DFT results

With HSE03, we obtain for ThFe₂Ge₂(101) surface (I4/mmm, tetragonal) (t_film = 11.3 Å) (remark: doubtful: it includes the strain energy of another functional's geometry) an E_surf of -0.64 J/m^2.
Calculations on Nb₂CoAl₃(101̄0) surface (P6₃/mmc, hexagonal) (t_film = 4.4 Å) with r2SCAN meta-GGA yield a vacuum work function of 4.06 eV.
Calculations on Cl substituting for S in Y2SiS (I41/amd) (25% Cl) with HSE06 hybrid DFT yield a DOS within ~0.4 eV of EF of 0.147 states/eV per atom.
With r2SCAN meta-GGA, we obtain for SrLa2Mg3Pd6Hg3 (F222) a mean separation ⟨d⟩ between lanthanum and its 8 closest neighbors of 3.198 Å.
With LAK, we obtain for a Ge-for-W substitution (site 2 of 2) in monoclinic WO₃ (P2₁/c, monoclinic) (1/8 substitution) a theoretical maximum bandgap in the neighbourhood of the Fermi energy of 1.153 eV and a theoretical highest occupied to lowest unoccupied eigenvalue gap of 1.153 eV. When undoped WO3 (monoclinic, P21/c) is measured, the band gap is 2.8 eV.
Calculations on the neutral Hf vacancy in HfIrGe (P6₃mc, hexagonal) (36 atoms per supercell, pure elements as reference) with HSE06 hybrid DFT (remark: doubtful: it includes the strain energy of another functional's geometry) yield a ΔEf of 3.78 eV.
Calculations on a neutral Kr interstitial defect in EuMg₂Sb₂ (P3̄m1, trigonal) (30 atoms per supercell, pure elements as reference) with MACE-MPA-0 (machine-learned potential) yield a ΔEf of 0.89 eV.
With DFT-LDA, we obtain for the neutral Se vacancy (site 2 of 10) in Ta₃MoVSe₁₀ (R3m, rhombohedral) (45 atoms per supercell, pure elements as reference) (remark: doubtful: it includes the strain energy of another functional's geometry) a ΔEf of 1.48 eV.
Calculations on In6AsP5 (P31m) with PET-OMat-S+D3(BJ) (machine-learned potential) yield an isotropic shear modulus μ (Hill approximation) of 29.71 GPa, a Young's modulus E in the Hill approximation of 76.80 GPa, a highest Γ-point phonon frequency of the simulation cell of 331.5 1/cm, an E_mix (ref. InP and InAs, both P63mc) of 2.108 meV/atom, a Poisson's ratio (Voigt–Reuss–Hill average) of 0.292 and a Vickers hardness (empirical model) of 4.487 GPa.
With SOGGA, we obtain for Ru₃Rh₃Co(112̄0) surface (R3m, rhombohedral) (t_film = 4.0 Å) a vacuum work function of 4.39 eV.
With r2SCAN+D3(BJ)-ATM, we obtain for HfZr2Ag (P4/mmm) (remark: doubtful) a mean magnitude of the group velocity on the Fermi surface of 2.655 10⁵ m/s.
With rMS-RPBEl, we obtain for neutral interstitial Ga in Ba₂Mg₂Ga (C2/c, monoclinic) (cell size N_atoms = 40) a DOS within ~0.4 eV of EF of 0.653 states/eV per atom.
Calculations on K₂Rh₂Se₃S (Cm, monoclinic) with HSE06 hybrid DFT yield a mean separation ⟨d⟩ between selenium and its 3 closest neighbors of 2.505 Å and a mean separation ⟨d⟩ between sulfur and its 3 closest neighbors of 2.438 Å.
With r2SCAN meta-GGA, we obtain for an Al-for-Ga substitution in In₂GaN₃ (Cc, monoclinic) (1/6 substitution) a theoretical maximum bandgap in the neighbourhood of the Fermi energy of 0.719 eV and a theoretical highest occupied to lowest unoccupied eigenvalue gap of 0.719 eV.
With HSE12, we obtain for RbGeF₂Cl (P2₁/m, monoclinic) a theoretical maximum bandgap in the neighbourhood of the Fermi energy of 5.028 eV and a theoretical highest occupied to lowest unoccupied eigenvalue gap of 5.028 eV.
With SevenNet-0 (machine-learned potential), we obtain for Ru2CoCuAl2 (P4/mmm) a B0 of 212 GPa.